Task: estimate the GGA-PBEsol result for Li3Ce2C4O12F in P6_3/mmc.
Answer: degree of spin polarisation around E_F 92.24 % and maximum local spin moment 0.914 μ_B

Task: estimate the r²SCAN result for Lu replacing Ba (Lu_Ba) in cubic perovskite BaFeO3 (1 in every 8 substituted) (remark: doubtful).
Answer: degree of spin polarisation around E_F 5.85 %